1. hexagonal AcHCl₂ (P6₃/mmc): rev-vdW-DF2 formation energy -2.0 eV per atom
2. triclinic Gd₃NCl₆ (P-1): r²SCAN+rVV10 formation energy -2.5 eV per atom
3. monoclinic AsCl₉ (C2/c): r²SCAN+D4 formation energy -0.4 eV per atom
4. orthorhombic HfSn₂O₆ (Pnnm): r²SCAN formation energy -2.5 eV per atom
5. tetragonal Mn₄Fe₂Zn (I4/mmm): r²SCAN formation energy 0.0 eV per atom
6. trigonal MnNbCl₆ (P312): r²SCAN+U+rVV10 formation energy -1.5 eV per atom
7. MgTe (P42/mnm): r²SCAN formation energy -1.0 eV per atom [measured: MgTe (wurtzite (B4), P63mc): formation enthalpy -208 kJ/mol (298 K)]
8. tetragonal BiCuOS (P4/nmm): r²SCANh formation energy -0.8 eV per atom
9. ScAlTe3 (R3m): rev-vdW-DF2 formation energy -0.8 eV per atom
10. TlLaF6 (P21/m): r²SCAN formation energy -3.2 eV per atom
11. tetragonal CoCrN₂ (P-4m2): r²SCAN formation energy -0.3 eV per atom
12. triclinic Tl₃AuTeO₅ (P-1): r²SCAN+rVV10 formation energy -0.9 eV per atom
13. rhombohedral Tl₂PbTe₂ (R-3m): rev-vdW-DF2 formation energy -0.3 eV per atom
14. monoclinic Na₂C₂ (P2₁/c): r²SCAN formation energy 0.1 eV per atom [measured: Na2C2 (I41/acd): formation enthalpy 17.18 kJ/mol, or 0.04451 eV/atom (298 K)]
15. trigonal NaAg₃Te₂ (P321): r²SCAN+rVV10 formation energy -0.3 eV per atom
16. trigonal RbLa₂F₇ (P-3m1): r²SCAN+rVV10 formation energy -4.2 eV per atom
17. tetragonal Li₈CeC (I4/mmm): r²SCAN formation energy 0.0 eV per atom
18. CsAlO2 (Cmce): GGA-PBE formation energy -2.5 eV per atom
19. orthorhombic ordered Rb₀.₅Na₂.₅As (Immm): HSEsol formation energy -0.4 eV per atom
20. orthorhombic UFeSi (Pnma): GGA-PBE formation energy -0.5 eV per atom
21. monoclinic KCr₅S₈ (C2/m): GGA-PBE formation energy -0.8 eV per atom
22. Ag2O3 (Fdd2): r²SCAN+rVV10 formation energy -0.1 eV per atom [measured: formation enthalpy 33.9 kJ/mol (298 K)]
23. orthorhombic Sr₃GaP₃ (Cmce): r²SCANh formation energy -1.2 eV per atom
24. cubic Eu₂CdPb (Fm-3m): r²SCAN formation energy -0.6 eV per atom
25. NbBr2Cl3 (P63/mmc): optB86b-vdW formation energy -1.2 eV per atom
26. rhombohedral Bi₂Se₃ (R-3c): r²SCAN+rVV10 formation energy -0.4 eV per atom [measured: Bi2Se3 (R-3m): formation enthalpy -140.2 kJ/mol (298 K)]
27. CaIn2Te2I2 (P3m1), no spin: r²SCAN+rVV10 formation energy -1.0 eV per atom
28. OH2BrCl3 (Cm): r²SCAN formation energy -0.5 eV per atom
29. AlP (Pbca): r²SCANh formation energy -0.7 eV per atom [measured: AlP (F-43m): formation enthalpy -166.5 kJ/mol (single crystal, 298 K)]
30. VRh2Pd2 (Cmmm): r²SCAN formation energy -0.3 eV per atom
31. tetragonal Ba₄Fe₂Te₅I₄ (I4/m): r²SCAN+rVV10 formation energy -1.4 eV per atom
32. tetragonal MgRuRhH₅ (P4mm): r²SCAN formation energy -0.1 eV per atom